Calculated properties

r2SCAN+rVV10 gives Zr(NMe2)4 adsorbed on fluorinated α-Al2O3(0001), with 15.3 bridging F per nm² (molecular adsorption, coverage 0.73 nm⁻²) a closest-contact distance between adsorbate H and surface F atoms not bonded to each other of 2.47 Å and a largest Zr-N bond length change upon adsorption of 0.014 Å. r2SCAN+rVV10 predicts that (2,4-dimethylpentadienyl)(ethylcyclopentadienyl)ruthenium adsorbed on amorphous SiO2 with 4.1 F per nm² (molecular adsorption, coverage 0.69 nm⁻²) (remark: one small patch, and a learned potential made the glass; the surface is metastable, as it has a lower form) has a closest-contact distance between adsorbate H and surface F atoms not bonded to each other of 2.37 Å, a largest Ru-C bond length change upon adsorption of 0.049 Å and a largest C-C bond length change, adsorbed minus free molecule of 0.012 Å.